First-principles data

- β-Y2Si2O7 (C2/m), neutral Si vacancy, 33-atom cell: PBE average outward movement of the atoms coordinating the defect site 0.196 Å, maximum atomic displacement in the host lattice 0.587 Å
- hafnium platinum silicide HfPtSi (Pnma, no. 62), neutral hafnium vacancy, cell size N$_{atoms}$ = 24: PBE average outward movement of the atoms coordinating the defect site -0.029 Å, maximum atomic displacement in the host lattice 0.126 Å
- ordered Cd$_{0.5}$Zn$_{0.5}$Te (R3m, no. 160), neutral cadmium-on-tellurium antisite (next to 1 Cd and 3 Zn), cell size N$_{atoms}$ = 28: PBE average outward movement of the atoms coordinating the defect site 0.118 Å, maximum atomic displacement in the host lattice 0.440 Å
- ordered Hf$_{0.75}$Zr$_{0.25}$S$_{1.25}$Se$_{0.75}$ (Cm, no. 8), neutral selenium vacancy (site 1 of 3), cell size N$_{atoms}$ = 24: PBE+D3(BJ) average outward movement of the atoms coordinating the defect site 0.036 Å, maximum atomic displacement in the host lattice 0.060 Å
- AlTi$_{2}$N MAX phase, neutral aluminum-on-titanium antisite, cell size N$_{atoms}$ = 32: r2SCAN average outward movement of the atoms coordinating the defect site -0.040 Å, maximum atomic displacement in the host lattice 0.041 Å
- cubic SnMg$_{2}$, neutral magnesium vacancy, cell size N$_{atoms}$ = 24: PBE average outward movement of the atoms coordinating the defect site -0.028 Å, maximum atomic displacement in the host lattice 0.059 Å
- L11 CuPt (R$\bar{3}$m, no. 166), neutral platinum-on-copper antisite, cell size N$_{atoms}$ = 32: PBE average outward movement of the atoms coordinating the defect site 0.025 Å, maximum atomic displacement in the host lattice 0.050 Å
- intermetallic Be$_{3}$Cu (C2/m, no. 12), neutral beryllium vacancy (site 2 of 3), cell size N$_{atoms}$ = 24: LDA average outward movement of the atoms coordinating the defect site -0.037 Å, maximum atomic displacement in the host lattice 0.171 Å
- indium aluminum arsenide In$_{2}$AlAs$_{3}$ (P3m1, no. 156), neutral indium-on-arsenic antisite (next to 1 Al and 3 In), cell size N$_{atoms}$ = 24: PBE average outward movement of the atoms coordinating the defect site 0.129 Å, maximum atomic displacement in the host lattice 0.259 Å
- HfSiC$_{2}$ (R3m, no. 160), neutral carbon vacancy (next to 3 Hf and 1 Si), cell size N$_{atoms}$ = 28: PBE average outward movement of the atoms coordinating the defect site -0.017 Å, maximum atomic displacement in the host lattice 0.219 Å
- ordered Ca$_{0.5}$Sr$_{0.5}$F$_{2}$ (R$\bar{3}$m, no. 166), neutral fluorine vacancy (10-fold site), cell size N$_{atoms}$ = 24: PBEsol average outward movement of the atoms coordinating the defect site 0.001 Å, maximum atomic displacement in the host lattice 0.041 Å
- SnGeSi (P3m1, no. 156), neutral silicon-on-tin antisite (next to 1 Ge and 3 Si), cell size N$_{atoms}$ = 36: PBE average outward movement of the atoms coordinating the defect site -0.183 Å, maximum atomic displacement in the host lattice 0.197 Å
- InSbSeTe$_{2}$ (R3m, no. 160), neutral tellurium-on-indium antisite, cell size N$_{atoms}$ = 35: PBE+D3(BJ) average outward movement of the atoms coordinating the defect site 0.076 Å, maximum atomic displacement in the host lattice 0.101 Å
- HfTiN2 (P2/m), neutral Hf vacancy (site 2 of 2), 24-atom cell: PBEsol average outward movement of the atoms coordinating the defect site 0.082 Å, maximum atomic displacement in the host lattice 0.087 Å
- spinel Ga$_{2}$CdO$_{4}$, neutral cadmium vacancy, cell size N$_{atoms}$ = 28: PBEsol average outward movement of the atoms coordinating the defect site 0.041 Å, maximum atomic displacement in the host lattice 0.065 Å
- intermetallic TaWMo$_{2}$ (Fm$\bar{3}$m, no. 225), neutral tantalum vacancy, cell size N$_{atoms}$ = 32: PBEsol average outward movement of the atoms coordinating the defect site -0.048 Å, maximum atomic displacement in the host lattice 0.048 Å